Computed values

B2 RuAl in Pm-3m / HSE (remark: doubtful) / density of states within about 0.4 eV of the Fermi level 0.611 states/eV per atom
Fr2CrSe2 in No. 72, Bi on the Cr site (Bi_Cr), 1 out of 6 / r²SCAN / density of states within about 0.4 eV of the Fermi level 0.328 states/eV per atom / net spin moment of the cell 21 μB / largest spin moment on one atom 3.958 μB
HfNiGe2 in No. 129, neutral antisite Hf on the Ni sublattice (Hf_Ni), 32-atom simulation cell / r2SCAN+rVV10 / density of states within about 0.4 eV of the Fermi level 0.489 states/eV per atom
La2PdAs in No. 63, neutral antisite Pd on the As sublattice (Pd_As), 32-atom simulation cell / SOGGA / density of states within about 0.4 eV of the Fermi level 0.695 states/eV per atom
NaCl-type ScS, K on the Sc site (K_Sc), 1 out of 16 / r²SCAN / density of states within about 0.4 eV of the Fermi level 0.506 states/eV per atom
NbS in No. 156, Pd on the Nb site (Pd_Nb), 1 out of 18 / r2SCAN+SOC / density of states within about 0.4 eV of the Fermi level 0.528 states/eV per atom
Ti2V3C4 in No. 12 / HISS / density of states within about 0.4 eV of the Fermi level 0.290 states/eV per atom
Cu2Sn in No. 129, In on the Sn site (In_Sn), 1 out of 8 / r2SCAN+SOC / density of states within about 0.4 eV of the Fermi level 0.306 states/eV per atom
ScPdZn4 in No. 216, neutral antisite Sc on the Zn sublattice (Sc_Zn), 24-atom simulation cell / GGA-PBEsol / density of states within about 0.4 eV of the Fermi level 0.647 states/eV per atom
V3Mo5N8 in No. 10, neutral antisite vanadium on the Mo sublattice (site 1 of 4), 32-atom simulation cell / r2SCAN+rVV10 / density of states within about 0.4 eV of the Fermi level 0.323 states/eV per atom
Sc5Hf3N8 in R-3m / HSE / density of states within about 0.4 eV of the Fermi level 0.170 states/eV per atom
Zr3SnTe8 in No. 186, neutral Zr vacancy defect (Vac_Zr), 24-atom simulation cell / DFT-LDA / density of states within about 0.4 eV of the Fermi level 0.396 states/eV per atom
SrMg6Al2 in No. 123, Y on the Sr site (Y_Sr), 1 out of 4 / r²SCAN / density of states within about 0.4 eV of the Fermi level 0.381 states/eV per atom
Pd6InSb in No. 123 / r2SCAN+SOC / density of states within about 0.4 eV of the Fermi level 0.401 states/eV per atom
Ca6InO8 in No. 225 / r2SCAN+SOC / density of states within about 0.4 eV of the Fermi level 0.649 states/eV per atom
Mg2Au3Ag4 in No. 12, neutral antisite Au on the Mg sublattice (Au_Mg), 36-atom simulation cell / HSE / density of states within about 0.4 eV of the Fermi level 0.237 states/eV per atom
Ca3PdIn3Ge2 in No. 157 / r2SCAN-L / density of states within about 0.4 eV of the Fermi level 0.337 states/eV per atom
Cr3Ir in No. 223, Ru on the Cr site (Ru_Cr), 1 out of 24 / HSE / density of states within about 0.4 eV of the Fermi level 0.756 states/eV per atom
Pd2In3 in No. 164, Ca on the In site (Ca_In) (11-fold site), 1 out of 18 / GGA-PBEsol / density of states within about 0.4 eV of the Fermi level 0.305 states/eV per atom
ordered ZrSe0.5TeS0.5 in No. 8 / rVV10 / density of states within about 0.4 eV of the Fermi level 0.225 states/eV per atom / shear modulus (Hill average) 18.35 GPa / Young's modulus (Hill average) 45.72 GPa / highest zone-centre vibration of the computed cell 286.5 cm⁻¹ / energy of mixing from Zr2SeTe3 and Zr2SeS3 in the Pm structure 2.099 meV/atom / Poisson's ratio (Hill average) 0.246
HfTi5N5 in No. 12, Zr on the Ti site (Zr_Ti) (site 1 of 3), 6.67% Zr-doped / OFR2 / density of states within about 0.4 eV of the Fermi level 0.468 states/eV per atom
V5Al4 in No. 139, Ti on the vanadium site (Ti_V) (next to 6 Al and 6 V), 1 out of 15 / GGA-PBEsol / density of states within about 0.4 eV of the Fermi level 0.720 states/eV per atom
Mo6CoPt in No. 123, neutral antisite Co on the Mo sublattice (Co_Mo) (next to 2 Co, 8 Mo and 2 Pt), 32-atom simulation cell / r²SCAN / density of states within about 0.4 eV of the Fermi level 0.959 states/eV per atom
Sc2IrNi2Pt in No. 12 / DFT-LDA / density of states within about 0.4 eV of the Fermi level 0.841 states/eV per atom